First-principles data

[rev-vdW-DF2] adsorbed CH3C(CH)NCCHN on Co/Si-terminated CoSi2(110): shortest bond from adsorbate C to surface Si = 1.89 Å, shortest bond from adsorbate C to surface Co = 2.00 Å, shortest bond from adsorbate N to surface Si = 1.81 Å, longest C-C bond length within the adsorbate = 1.50 Å, longest C-N bond length within the adsorbate = 1.40 Å
[HSE06] HfO2/SiO2/strained-Si0.75Ge0.25(001) stack (Si in-plane lattice parameter), Si atom (bonded to 2 H at 1.48 to 1.49 Å, 1 O at 1.64 Å and 1 Ge at 2.39 Å; bonded to the added H; 0.1 Å into the amorphous SiO2 from the Si0.75Ge0.25/SiO2 interface at the channel's lower face) at interstitial H (charge +1; 1.4 Å into the amorphous SiO2 from the Si0.75Ge0.25/SiO2 interface at the channel's lower face) in a stack (remark: one small model of the interface; the alloy is an ordered stand-in; not converged with the cell's size): intrinsic-atomic-orbital (IAO) charge of Si (ground state) = 0.79 e
[rev-vdW-DF2] *MoCl5 + *SiI3 → *MoCl4 + *SiClI3 on Si-terminated Mo5Si3(110) (remark: the saddle has no imaginary mode on a rigid slab; further bonds break past the saddle): Mo-Cl distance in the transition state (breaking bond) = 2.48 Å, Cl-Si distance in the transition state (forming bond) = 3.20 Å, net Bader charge on the adsorbate in the transition state = -1.90 e, zero-point correction to the forward barrier = 0.01 eV
[ωB97M-V/SMD//B3LYP-D4] H2SO5-driven aqueous oxidation of the Si-C bond of the cluster Si(OH)F2-CH2SiH3, modelling SiC or SiCO, 3 extra waters included explicitly, relative to the preassociated etchant at 1 M, multistep oxidation path (remark: this method missed its lab check; probably too high, as this functional overestimates saddles with a long O-O bond): Gibbs energy barrier at 25 °C (largest rise from the reactants or any minimum reached first) = 134.1 kJ/mol, log10 of the Eyring rate per bond in s⁻¹ (25 °C, 1 mol/L of preassociated etchant) = -10.7
[PBEsol] OH-terminated amorphous InGaZnO4 (6.9 OH nm⁻²), band of the In-O stretch of OH bonded to Ga and In (mixed with the bend of OH bonded to Ga and In; one mode per cell) at the reacting site before the step O-H* + O-AlCl2* → (O)2AlCl* + HCl (earlier: AlCl3 monomer binds at O-H and loses Cl as HCl), A_cell = 1.2 nm² (remark: one small patch, and a learned potential made the glass; other bonds also changed, which the equation doesn't show): mean length of the stretching bonds = 2.154 Å
[HSE06 on r²SCAN geometries] ZnTe (F-43m, No. 216), Na substituting for Zn at an undissociated screw dislocation, Burgers vector 1/2⟨110⟩, line along ⟨110⟩, lowest-energy core found, one defect per 17.3 Å of dislocation line (remark: not checked against measurements): most stable charge state (at the core, Fermi level at mid-gap) = -1 e, most stable charge state (in the bulk, Fermi level at mid-gap) = -1 e, transition level above the bulk valence band (+1/-1, at the core) = 0.56 eV
[r2SCAN] In-Zn-O in the amorphous phase (In:Zn at. ratio 1:2), Zn atom (bonded to 5 O; to 4 O without the defect; 3.99 Å from the defect) at an O vacancy with one H 2.9 Å away (charge -1; as H on metal; the missing O was bonded to 1 In and 3 Zn; the metals nearest to the vacant site are Zn at 1.5 Å, Zn at 1.6 Å, Zn at 1.9 Å, In at 2.7 Å and In at 2.9 Å) (remark: such values missed their lab check; a learned potential made the glass; metals trap two of the electrons, and in HSE06 such forms are almost never as stable as charge +1): quadrupole coupling C_Q of ⁶⁷Zn = -21.1 MHz, field-gradient asymmetry η = 0.37
[r2SCAN] amorphous indium gallium zinc oxide with an atomic ratio of In:Ga:Zn = 1:1:4, In atom (with a share of the trapped electrons; neighbours O at 2.07, 2.12, 2.30 and 2.40 Å; nearest metal In at 2.75 Å; 2.91 Å from the defect) at interstitial H (charge -1; as a hydroxyl; nearest metals Zn at 2.5 Å, In at 2.6 Å, Zn at 2.9 Å, In at 2.9 Å and Zn at 3.4 Å) (remark: not checked against measurements; a learned potential made the glass; metals trap two of the electrons, and in HSE06 such forms are almost never as stable as charge +1; includes a lasting rearrangement of the glass; without the cell's charged background, about 0.2 eV higher per unit of positive charge; with the core hole its sign may differ): initial-state In 1s binding-energy shift (relative to its element's mean in the defect-free film) = 0.31 eV, initial-state In 1s binding-energy shift (relative to the same atom without the defect) = 0.03 eV
[PBE0-D3(BJ)/SMD//B3LYP-D4 with no outer waters] the aqueous conversion of [Ge(C6H5O)(OH)3(H2O)] (trigonal bipyramidal, singlet, ligand bound by 1 phenolic O) to [Ge(C6H5O)(OH)3] (tetrahedral, singlet, ligand bound by 1 phenolic O), balanced by liquid water; ligand, in any protonation state: phenolate (remark: not checked against measurements): standard Gibbs energy change at 25 °C = -21.1 kJ/mol
[rev-vdW-DF2] parallel bilayer of H-WTe2 on PtS2 in AbC BcB stacking, bottom-up stacking notation, uppercase anions, strained into a commensurate 1×1 cell (remark: not checked against measurements): valence band maximum relative to the vacuum above = -4.949 eV, conduction band minimum relative to the vacuum above = -4.435 eV
[r2SCAN] zircon (ZrSiO4), lanthanum–phosphorus defect pair (LaZr–PSi), net charge -2 e (remark: such values missed their lab check): initial-state O 1s binding-energy shift from the perfect crystal (one atom 0.5 Å from the defect's centre) = -0.42 eV, initial-state O 1s binding-energy shift from the perfect crystal (one atom 2.2 Å from the defect's centre) = 0.14 eV, initial-state O 1s binding-energy shift from the perfect crystal (one atom 2.4 Å from the defect's centre) = -0.15 eV, initial-state O 1s binding-energy shift from the perfect crystal (one atom 2.7 Å from the defect's centre, the lower in value of 2 sorts there) = -1.93 eV, initial-state O 1s binding-energy shift from the perfect crystal (one atom 2.7 Å from the defect's centre, the higher in value of 2 sorts there) = -0.77 eV, initial-state O 1s binding-energy shift from the perfect crystal (one atom 3.0 Å from the defect's centre) = -0.51 eV
[HSE06] C_O-H complex near the a-HfO2/a-InGa3Zn2O8 interface, 6.8 Å from interface 2 on the amorphous InGa3Zn2O8 side (remark: one site in one model; includes a wider rearrangement of the stack; an unsure charge correction; not checked against measurements): binding energy (positive if bound) relative to a free H atom (charge +3 before and after) = 3.86 eV